Simulation summary

Calculations on the etch step (*O)3Si(CH3) + HF(g) → (*O)3SiF + CH4(g) (HF replacing CH3) on amorphous SiO$_{2}$ with a surface Si-CH$_{3}$ density of 4.1 nm⁻² (Si center with bond distances of 1.61, 1.64 and 1.66 Å to O and 1.84 Å to C before reaction, 1.84 Å bond cleaved, 1.45 nm² simulation cell) with HSE06-D3(BJ)//r2SCAN+rVV10 with a CCSD(T) cluster correction (remark: r2SCAN+rVV10 missed its lab check on barriers; may include the release of crowding strain; one patch of a glass that a learned potential made; one site of one small amorphous model) yield an activation energy E$_{a}$ with respect to the adsorbed reactant state of 2.26 eV, a transition-state energy relative to the separated reactants of 1.89 eV and a transition-state energy relative to the adsorbed products of 3.68 eV. Calculations on the reaction CH3* + H* → CH4(g) (recombinative desorption) at the two atoms of one dimer (Si-CH3 and Si-H) on otherwise H-covered Si(001)-2×1 (2.36 nm² cell) with rev-vdW-DF2//r2SCAN+rVV10 (remark: r2SCAN+rVV10 missed its lab check on barriers) yield an E$_{a}$ of 2.76 eV and a barrier for the back reaction of the adsorbed products of 1.13 eV.